DFT results

1. Al(CH3)Br2 on Mo(111): optB88-vdW//rev-vdW-DF2 (remark: the same calculation in rev-vdW-DF2 missed its lab check on binding energies) harmonic ΔG_ads at 200 °C, 10 Pa -2.23 eV, harmonic ΔG_ads at 300 °C, 10 Pa -1.94 eV, harmonic ΔG_ads at 400 °C, 10 Pa -1.66 eV
2. CH3OH on Ru(10-15): RPBE//rev-vdW-DF2 (remark: the same calculation in rev-vdW-DF2 missed its lab check on binding energies) harmonic ΔG_ads at 200 °C, 10 Pa 0.77 eV, harmonic ΔG_ads at 300 °C, 10 Pa 1.01 eV, harmonic ΔG_ads at 400 °C, 10 Pa 1.24 eV